{"formula": "CoSi2(111) slab with one H atom substituted at the Co site 3.8 Å below its Si-terminated surface", "case": "H sits at the side of the vacancy, whose formation is included", "xc": "rev-vdW-DF2", "remark": "this method missed its lab check on pure metals; the thin clean slab is slightly more stable with its upper planes slid", "substitution energy (H taken from gaseous ½ H2, Co returned to ferromagnetic solid Co) [eV]": 2.56}
{"formula": "Ga at an Ta site in a-Ta36Si14N50", "case": "arithmetic mean over sites", "xc": "DFT (r2SCAN)", "remark": "not checked against measurements; a learned potential made the glass; only 1 site gave a value", "energy of substitution with Ga and Ta chemical potentials taken from the bulk elements [eV]": 1.28}
{"formula": "Ni in place of one Ti atom 1.3 Å below the Al-terminated Al3Ti(110) surface", "xc": "r2SCAN+rVV10 on rescaled rev-vdW-DF2 geometries", "remark": "the same calculation in rev-vdW-DF2 missed its lab check on pure metals", "substitution energy relative to bulk Ti and ferromagnetic bulk Ni [eV]": 1.34, "energy of segregation from the corresponding site 4.0 Å deep to this site (negative if favorable) [eV]": 0.29}
{"formula": "Ru at an Ti site in a-Ti35Al15N50", "case": "arithmetic mean over sites", "xc": "RPBE on r2SCAN geometries", "remark": "not checked against measurements; a learned potential made the glass", "energy of substitution with Ru and Ti chemical potentials taken from the bulk elements [eV]": 3.05}